Computed values

Crystal, Case, Method, Remark, E(separated products) − E(separated reactants) [eV]
"Si dangling-bond defect backed by Ge, O and Si, one each, near the interface of HfO₂/SiO₂ on Si₀.₇₅Ge₀.₂₅(001) strained to Si", "0.6 Å into the Si0.75Ge0.25 from interface 1, the upper (001) face of Si0.75Ge0.25 against SiO2, total charge 0, reaction: Si• + H2 → Si-H + H", HISS, one path at one site in one model; the same calculation in HSE06 missed its lab check, 0.93